| Compound | Space group | Case | Method | Remark | Ionization potential [eV] |
|---|---|---|---|---|---|
| GaInS₂ | Cm, No. 8 | freestanding sheet, 1-layer | HSE03 | doubtful | 5.9 |